DFT results

[optB88-vdW//r2SCAN+rVV10] TiN(111), with a full layer of O in the places of the next N, and H on one O in three, MoOCl4 adsorbed, 0.93 nm² cell (remark: not checked against measurements; includes a rearrangement of the surface): E_ads of the molecule (negative = bound) = -1.87 eV
[r2SCAN + SOC] Pt3Al [P4/mbm], r2SCAN structure: average Fermi velocity = 3.70 ×10⁵ m/s
[DFT (LDA)] polar orthorhombic (Pca21) Hf0.5Zr0.5O2 with La on 6.25% of the cation sites and compensating vacancies on 1.56% of the O sites, (111) film at -2% biaxial strain, one quasi-random Hf15Zr15La2O63 cell, uniform polarization reversal through the tetragonal structure (remark: the same calculation in r2SCAN+rVV10 missed its lab check; real films switch at far lower fields): ideal coercive field from the steepest point of the switching energy profile, forward = 7.1 MV/cm, backward-switching intrinsic E_c, from the steepest gradient of the energy–polarization path = 3.1 MV/cm
[PBEsol on rescaled r2SCAN geometries] iridium [#225], unsupported (110) film with a thickness of 1.09 nm, made, 8-layer slab at 300 K, current in the [1-10] direction (remark: not checked against measurements; a lower magnetic state may have been missed; functionals differ widely on its moments): width-normalized ballistic conductance = 23.3 G₀/nm, Sharvin conductance per unit cross section G_Sh/A = 1.67 ×10¹⁵ S/m², ballistic conductance per unit area relative to bulk = 0.816, conductivity ratio σ/σ_bulk assuming equal, constant relaxation times = 0.557
[HSE06 on r2SCAN geometries] In-Ga-Zn oxide (amorphous, 3:2:1 metal atomic ratio), O atom (bonded to 4 In at 2.06 to 2.54 Å), melt-quench model no. 2, without defects (remark: such values missed their lab check; a learned potential made the glass): ¹⁷O QCC (C_Q) = 2.71 MHz
[r2SCAN with HSE06 band edges] ferroelectric lithium tantalate, boron interstitial (B_i) (remark: a lower state may be missing): max. stable charge state q = 3 e, lower end of the stable charge-state range = -1 e
[DFT-r2SCAN] polar orthorhombic (Pca21) ZrO2 with La on 6.25% of the cation sites and compensating vacancies on 1.56% of the O sites, with the dopants filling adjacent cation planes in turn, normal to the polar phase's b axis, stress-free, Zr30La2O63 cell, uniform polarization reversal with oxygen crossing the cation planes, through Pbcm (remark: not checked against measurements): polarization switching barrier = 143.1 meV per formula unit, E_reversed − E_initial (dopants fixed in place) = -0.1 meV per formula unit, spontaneous polarization P_s (half the switched charge along c) = 67.4 μC cm⁻²
[HSE06-D3(BJ)//r2SCAN+rVV10] Si(100)-(2×1), with one Cl on each dimer atom, etch step (*Si)2(*SiCl)Si• + FNO(g) → (*Si)2(*SiCl)SiF + NO(g) (the dangling bond taking F from FNO), 1.18 nm² cell (remark: not checked against measurements): ΔE (separated reactants → separated products) = -2.92 eV
[r2SCAN ΔSCF on r2SCAN+rVV10 geometries] bare Mo(110), surface Mo atom (bonded to 2 H and 10 Mo; level with the adsorbate-free surface's top heavy atom; one of 2 alike) beside reacted H2 (split into 2 × H (on Mo)), coverage 0.89 per nm² (remark: other products may be lower): Mo 3d5/2 binding energy (referenced to the Fermi level, calibrated to one measured line) = 227.83 eV, Mo 3d5/2 BE shift from the substrate signal = -0.06 eV, initial-state part of BE(Mo 3d5/2) − BE(substrate Mo 3d5/2) = 0.07 eV, final-state contribution to the Mo 3d5/2 core-level shift relative to the substrate peak = -0.13 eV
[RPBE ΔSCF on r2SCAN+rVV10 geometries] clean C54-TiSi2(001), N atom (bonded to O and N, and to Si and Ti of the surface) of intact adsorbed N2O, θ = 0.64 nm⁻² (remark: not checked against measurements; the thin slab distorts; the surface is metastable, as it has a lower form; at best metastable, as a reacted form is lower): core-level N 1s binding-energy shift (relative to N bonded to N and O in gaseous N2O, after adding the adsorbate-free surface's work function) = -8.57 eV
[HSE06+rVV10 on r2SCAN+rVV10 geometries] one Co atom on free-standing monolayer h-BN with a single B vacancy whose 3 rim atoms are replaced by O, where it lands, in a periodic sheet of 71 atoms: top filled electronic level, measured from the vacuum level on the side where the atom sits = -3.46 eV, ε_LUMO relative to E_vac on the atom's side = -1.69 eV
[ωB97M-V//ωB97X-D3(BJ)] gas-phase ion-pair formation e⁻ + ZrCl2(OiPr) → ZrCl(OiPr)⁺ + Cl⁻ + e⁻ (remark: not checked against measurements): thermochemical threshold at 0 K = 8.10 eV
[r2SCAN-D4//ωB97X-D3(BJ)] the gas-phase dissociative ionization e⁻ + CrO2H(OiPr) → CrO2(OiPr) + H⁺ + 2 e⁻ (remark: not checked against measurements; the double hybrid and the other functionals disagree): thermochemical threshold at 0 K = 16.06 eV
[B2GP-PLYP-D3(BJ)//ωB97X-D3(BJ)] gas-phase dissociative ionization e⁻ + In(SiMe3)Cl2 → InCl2 + SiMe3⁺ + 2 e⁻ (remark: not checked against measurements): thermochemical threshold at 0 K = 9.05 eV
[transition-state theory on HSE06-D3(BJ)//r2SCAN+rVV10] α-cristobalite SiO2(101) with 4.9 Q3 silanols (single Si-OH) per nm², reaction O-BCl2* + H2O + H2O → O-BCl(OH)* + HCl + H2O (co-reactant's ligand exchange; following O-H* + BCl3 → O-BCl2* + HCl; the grafted B is bonded to one O of the surface), cell cross-section 1.63 nm² parallel to the surface (remark: r2SCAN+rVV10 missed its lab check on barriers; the products lie above the transition state): log10(k/s⁻¹) from the adsorbed state at 100 °C = 9.3, log10(k/s⁻¹) from the adsorbed state at 200 °C = 10.1, log10(k/s⁻¹) from the adsorbed state at 300 °C = 10.6, log10(k/s⁻¹) from the adsorbed state at 400 °C = 10.9
[RPBE//rev-vdW-DF2] RuO adsorbed on Ru/Si-terminated CsCl-type RuSi(110) (remark: the same calculation in rev-vdW-DF2 missed its lab check): E_form (ref. Ru(s), H2O(g), H2(g)) = 1.79 eV
[rev-vdW-DF2//r2SCAN+rVV10] otherwise clean Si(001)-2×1 with one Ge atom at the nearest like top-layer site not bonded to the site, reaction SiH2Cl* → SiHCl* + H* (decomposition of an adsorbed fragment; the group's H moves to a surface Si atom that is three or more bonds from its site, and its Si atom bonds to a surface Ge atom that is two bonds from its site) at the two atoms of one dimer (Si-SiH2Cl and Si-Cl), cell cross-section 2.36 nm² parallel to the surface (remark: r2SCAN+rVV10 missed its lab check on barriers; a bare dimer is flat rather than buckled in some state; a spin crossing wasn't calculated; a structure isn't fully relaxed): reaction barrier = 0.98 eV, reverse barrier = 1.10 eV
[r2SCAN-D4/SMD//B3LYP-D4] HF-mediated Si–O bond breaking with H3O⁺ participation in the oxidized-SiGe model compound Si(OH)3-OGe(OH)3 in water, 1 M pre-complexed etchant, +3 explicit H2O, associative route, alternative to the lowest route found (remark: this method missed its lab check): Gibbs free energy of activation ΔG‡ at 25 °C for the greatest climb from the reactants or any previously reached minimum = 53.3 kJ/mol
[LAK on r2SCAN geometries] In-Ga-Zn oxide (amorphous, 4:2:3 metal atomic ratio), O atom (bonded to 4 In at 2.15 to 2.36 Å), melt-quench model no. 5, without defects (remark: such values missed their lab check; a learned potential made the glass): ¹⁷O QCC (C_Q) = 2.47 MHz
[RPBE//rev-vdW-DF2] reaction 9/4 MoSi2(s) + Mo(PF3)6(g) → 11/4 MoP2(s) + 1/2 MoP(s) + 9/2 SiF4(g) (remark: this method missed its lab check, putting depositions too far uphill): electronic energy of reaction = -13.53 eV, ΔG_rxn (200 °C, each gas at 1 bar) = -15.99 eV, ΔG_rxn (300 °C, each gas at 1 bar) = -16.45 eV, ΔG_rxn (400 °C, each gas at 1 bar) = -16.91 eV
[optB88-vdW//rev-vdW-DF2] the reaction HCN* → CH* + N* on W(110) (remark: not checked against measurements): reaction energy for separately adsorbed reactants and products = -0.84 eV
[optB88-vdW//rev-vdW-DF2] the reaction CH3CH2I* → CH3CHI* + H* on Cu(111) (remark: the same calculation in rev-vdW-DF2 missed its lab check): E_a from the adsorbed reactant = 1.59 eV, E_a,app (from the gas-phase reactant) = 0.87 eV
[DFT-r2SCAN] low-density amorphous InGaZnO4 (4.75 g/cm³), Zn atom (bonded to 4 O; 3.96 Å from the defect) at an O vacancy holding one H (charge +1; as H on metal; the missing O was bonded to 2 In and 1 Zn; nearest metals In at 1.7 Å, In at 2.4 Å, Ga at 3.1 Å, Zn at 3.3 Å and In at 3.6 Å) (remark: such values missed their lab check; a learned potential made the glass): ⁶⁷Zn quadrupole coupling constant (C_Q) = 33.1 MHz, quadrupole asymmetry parameter η = 0.38
[r2SCAN ΔSCF on r2SCAN+rVV10 geometries] clean Ge(100)-p(2×2) surface with asymmetric dimers, N atom (bonded to 2 C and Si, and to Ge of the surface) of intact adsorbed SiMe3(NMe2), θ = 0.78 nm⁻² (remark: its lab check passed, but had no case like this): N 1s binding energy (referenced to the vacuum level of the adsorbate-free surface, calibrated to one measured line) = 404.62 eV